First-principles data

rev-vdW-DF2 gives the band of the symmetric Si-C stretch of CH3 bonded to Si (mixed with the symmetric Si-O stretch of O bonded to two Si; one mode per cell) at the reacting site before the step O-SiMe3* + ZrCl4 → O-ZrCl3* + SiMe3Cl (earlier: SiMe3(NMe2) binds at O-H and loses NMe2 as HNMe2) on (101)-oriented alpha-cristobalite SiO2 with 4.9 Q3 Si-OH surface sites per nm² (1.6 nm² surface cell) (remark: not checked against measurements; less sure, as it couples to atoms that were held) an infrared intensity (per cell, field normal to the surface) of 4.5 km/mol.
rev-vdW-DF2 predicts that the band of the N-N stretch of NH2 bonded to N (one mode per cell) at the reacting site after the step N-MoF5* + N2H4 → N-MoF4(NHNH2)* + HF (earlier: MoF6 binds at N-H and loses F as HF; one surface proton had also moved) on (0001) face of beta-Si3N4 carrying 6.0 NH2 sites and 6.0 NH sites per nm² (1.5 nm² surface cell) (remark: not checked against measurements; the product may have lower forms) has an infrared intensity (per cell, field normal to the surface) of 0.1 km/mol.
PBEsol predicts that the band of the skeletal bend at Ga bonded to five O (mixed with the bend of OH bonded to Ga and In; Ga-O stretch of O bonded to two Ga and Zn; one mode per cell) at the reacting site after the step O-GaMe2* + H2O → O-GaMe(OH)* + CH4 (earlier: GaMe3 binds at O-H and loses Me as CH4) on OH-terminated amorphous InGaZnO4 (6.9 OH nm⁻²) (1.2 nm² surface cell) (remark: not checked against measurements; one small patch, and a learned potential made the glass; the product may have lower forms) has an infrared intensity (per cell, field normal to the surface) of 47 km/mol.
rev-vdW-DF2 gives the band of the bend of SiH bonded to three Si (6 modes per cell) at the reacting site after the step Si-H* + SiCl4 → Si-SiCl3* + HCl on Si(100)-(2×1)-H phase with all dimers doubly occupied as H–Si–Si–H (1.2 nm² surface cell) (remark: not checked against measurements; the product may have lower forms) an infrared intensity (per cell, field normal to the surface) of 0.8 km/mol.